Computed values

| compound | symmetry | case | functional | calculated band gap (+) or band overlap (−) with spin–orbit coupling [eV] |
|---|---|---|---|---|
| pyrite-type PtP2 | Pa-3 | temperature: 600, doping: 21 | r2SCAN's bands with HSE06's correction to the gap (with spin-orbit coupling) | 1.68 |